With PBEsol+DMFT, we obtain for Ga replacing Ge (Ga_Ge) in TaMn2Ge (P4/mmm, No. 123) (12.5% Ga) a maximum long-time d-shell magnetic moment in the paramagnetic phase of 0.589 Bohr magnetons and a maximum equal-time d-shell moment of 1.935 Bohr magnetons. Calculations on ScNi(110) (Pm-3m, No. 221) (4.4 Å film) with PBEsol+DMFT yield a maximum long-time d-shell magnetic moment in the paramagnetic phase of 0.010 Bohr magnetons, a maximum equal-time d-shell moment of 1.003 Bohr magnetons and a ratio of the quasiparticle effective mass to the band mass of 1.072. Calculations on NbFeIrAl(110) (F-43m, No. 216) (6.4 Å film) with PBEsol+DMFT yield a maximum long-time d-shell magnetic moment in the paramagnetic phase of 1.508 Bohr magnetons, a maximum equal-time d-shell moment of 2.229 Bohr magnetons and a ratio of the quasiparticle effective mass to the band mass of 2.538. Calculations on Sn replacing vanadium (Sn_V) in V2NAs (P6_3/mmc, No. 194) (1 in 16) with PBEsol+DMFT yield a maximum long-time d-shell magnetic moment in the paramagnetic phase of 0.475 Bohr magnetons and a maximum equal-time d-shell moment of 1.897 Bohr magnetons.